compound & system & method & remark & result \\
\hline
amorphous InGaZnO$_{4}$ quenched at 3 K/ps & O atom (bonded to 1 In, 1 Ga and 1 Zn; 2.83 Å from the defect) at interstitial H (charge +1; as a hydroxyl; nearest metals Zn at 2.4 Å, Zn at 2.5 Å, In at 2.6 Å, Ga at 2.9 Å and In at 3.0 Å) & LAK on r2SCAN geometries & such values missed their lab check; a learned potential made the glass; includes a lasting rearrangement of the glass & ¹⁷O C_Q -4.57 MHz \\
a-InGaZnO (In:Ga:Zn = 1:1:2) & O atom (bonded to 1 In, 2 Ga and 1 Zn; 2.84 Å from the defect) at interstitial H (charge -1; as H on metal; nearest metals Ga at 1.6 Å, Zn at 1.9 Å, Zn at 2.3 Å, In at 3.0 Å and Zn at 3.2 Å) & LAK on r2SCAN geometries & such values missed their lab check; a learned potential made the glass; usually not the lowest form at this charge; includes a lasting rearrangement of the glass & ¹⁷O C_Q 3.20 MHz \\
amorphous In$_{2}$O$_{3}$ & O atom (bonded to 4 In; 3.92 Å from the defect) at interstitial H (charge -1; as H on metal; nearest metals In at 1.8 Å, In at 2.0 Å, In at 2.5 Å, In at 3.3 Å and In at 3.7 Å) & DFT-r2SCAN & such values missed their lab check; a learned potential made the glass; usually not the lowest form at this charge & ¹⁷O C_Q -2.64 MHz; EFG tensor asymmetry 0.65 \\
a-InGaZnO (In:Ga:Zn = 2:1:2) & O atom (bonded to 3 In and 1 Ga; 2.85 Å from the defect) at an O vacancy (charge 0; the missing O was bonded to 2 In, 1 Ga and 1 Zn; nearest metals Zn at 1.5 Å, In at 1.9 Å, Ga at 2.5 Å, In at 2.6 Å and Zn at 3.1 Å) & LAK on r2SCAN geometries & such values missed their lab check; a learned potential made the glass & ¹⁷O C_Q -1.57 MHz \\